Computed values

## Y$_2$Pt$_2$Sn [P4/mbm, tetragonal], (100) surface, slab thickness = 11.4 Å
DFT-LDA results
remark: doubtful: it includes the strain energy of another functional's geometry
specific surface energy: 1.58 J/m^2

## Ca$_2$Zn$_3$In [Cm, monoclinic], (010) surface, slab thickness = 4.5 Å
HSEsol results
remark: doubtful: it includes the strain energy of another functional's geometry
specific surface energy: 0.93 J/m^2

## Rb3CoH6 [Fm-3m], (110) surface, 8.9 Å film
r2SCAN+rVV10 results
specific surface energy: 0.53 J/m^2

## BaAgSi [P6$_3$/mmc, hexagonal], (11$\bar{2}$0) surface, slab thickness = 4.4 Å
MS0 results
remark: doubtful: it includes the strain energy of another functional's geometry
specific surface energy: 0.72 J/m^2

## MgZrSn [P4/nmm, tetragonal], (100) surface, slab thickness = 10.2 Å
DFT-LDA results
remark: doubtful: it includes the strain energy of another functional's geometry
specific surface energy: 1.40 J/m^2

## Zr5NbC6 [C2/m], (010) surface, 14.7 Å film
PET-OMat-S (machine-learned potential) results
specific surface energy: 2.87 J/m^2

## PtCu$_4$Ga [P$\bar{3}$m1, trigonal], (11$\bar{2}$0) surface, slab thickness = 8.3 Å
GGA-PBEsol results
specific surface energy: 1.43 J/m^2

## NbMo$_5$ [C2/m, monoclinic], (010) surface, slab thickness = 4.5 Å
GGA-PBEsol results
specific surface energy: 2.99 J/m^2

## Al$_5$Si [P$\bar{6}$2m, hexagonal], (10$\bar{1}$0) surface, slab thickness = 4.2 Å
MACE-MPA-0 (machine-learned potential) results
specific surface energy: 0.87 J/m^2

## BaAgF$_5$ [P$\bar{1}$, triclinic], (010) surface, slab thickness = 13.5 Å
GGA-PBEsol results
specific surface energy: 0.36 J/m^2

## ScNiP [Pnma, orthorhombic], (001) surface, slab thickness = 7.0 Å
WC results
remark: doubtful: it includes the strain energy of another functional's geometry
specific surface energy: 2.31 J/m^2

## CaNiSi$_3$ [I4mm, tetragonal], (100) surface, slab thickness = 8.1 Å
r²SCAN results
specific surface energy: 1.04 J/m^2

## MgZn$_2$N$_2$ [P$\bar{3}$m1, trigonal], (10$\bar{1}$1) surface, slab thickness = 7.7 Å
optPBE-vdW results
remark: doubtful: it includes the strain energy of another functional's geometry
specific surface energy: 1.07 J/m^2

## U$_2$Co$_2$Al [P4/mbm, tetragonal], (100) surface, slab thickness = 14.0 Å
PET-OMat-S (machine-learned potential) results
specific surface energy: 1.92 J/m^2

## ZrNiGe [P6$_3$mc, hexagonal], (11$\bar{2}$0) surface, slab thickness = 8.1 Å
PET-OMat-S (machine-learned potential) results
specific surface energy: 1.92 J/m^2

## ordered GaP$_{0.2}$As$_{0.6}$Sb$_{0.2}$ [R3m, rhombohedral], (11$\bar{2}$0) surface, slab thickness = 6.1 Å
r²SCAN results
specific surface energy: 0.69 J/m^2

## BaAu$_2$ [I4$_1$/amd, tetragonal], (110) surface, slab thickness = 6.3 Å
vdW-DF results
remark: doubtful: it includes the strain energy of another functional's geometry
specific surface energy: 0.66 J/m^2

## Sc$_4$GeS$_3$ [I4/mmm, tetragonal], (100) surface, slab thickness = 13.1 Å
SOGGA results
remark: doubtful: it includes the strain energy of another functional's geometry
specific surface energy: 0.80 J/m^2

## La$_2$PdGe$_2$ [C2/m, monoclinic], (010) surface, slab thickness = 4.4 Å
rev-vdW-DF2 results
remark: doubtful: it includes the strain energy of another functional's geometry
specific surface energy: 1.24 J/m^2

## TaMoN [Cm, monoclinic], (010) surface, slab thickness = 7.3 Å
DFT-LDA results
remark: doubtful: it includes the strain energy of another functional's geometry
specific surface energy: 3.14 J/m^2

## PtCu$_2$ [P$\bar{3}$m1, trigonal], (11$\bar{2}$0) surface, slab thickness = 8.0 Å
r2SCAN+SOC results
remark: doubtful: it includes the strain energy of another functional's geometry
specific surface energy: 1.97 J/m^2

## Y4RuCu3 [P4/mmm], (110) surface, 7.2 Å film
DFT-LDA results
remark: doubtful: it includes the strain energy of another functional's geometry
specific surface energy: 1.56 J/m^2

## WPd$_3$ [I4/mmm, tetragonal], (100) surface, slab thickness = 7.7 Å
WC results
remark: doubtful: it includes the strain energy of another functional's geometry
specific surface energy: 2.53 J/m^2

## Hf$_2$Ta$_2$NbC$_5$ [I4/mmm, tetragonal], (110) surface, slab thickness = 9.0 Å
HISS results
remark: doubtful: it includes the strain energy of another functional's geometry
specific surface energy: 1.68 J/m^2

## SrPd4Si2 [P42/mnm], (001) surface, 3.8 Å film
HSE12s results
remark: doubtful: it includes the strain energy of another functional's geometry
specific surface energy: 1.23 J/m^2

## RbAlPH [P63mc], (11-20) surface, 9.9 Å film
PET-OMat-S (machine-learned potential) results
specific surface energy: 0.42 J/m^2

## Mn2Pd6Ag [C2/m], (001) surface, 7.8 Å film
HSE results
remark: not the ground state; doubtful: it includes the strain energy of another functional's geometry
specific surface energy: 1.66 J/m^2

## CaIr2SiGe [P4/nmm], (100) surface, 6.2 Å film
MACE-MPA-0 (machine-learned potential) results
specific surface energy: 1.29 J/m^2

## Pd$_3$Se$_2$ [Cmcm, orthorhombic], (100) surface, slab thickness = 5.4 Å
SOGGA results
remark: doubtful: it includes the strain energy of another functional's geometry
specific surface energy: 0.72 J/m^2

## Fe4Ni5 [Immm], (010) surface, 8.8 Å film
r²SCAN results
remark: doubtful: a label or description may not fit the structure that was computed
specific surface energy: 2.58 J/m^2

## UAuSn [P6$_3$/mmc, hexagonal], (11$\bar{2}$0) surface, slab thickness = 10.0 Å
r²SCAN results
specific surface energy: 0.87 J/m^2

## LuSn$_2$ [Cmcm, orthorhombic], (001) surface, slab thickness = 6.4 Å
HSE results
remark: doubtful: it includes the strain energy of another functional's geometry
specific surface energy: 1.04 J/m^2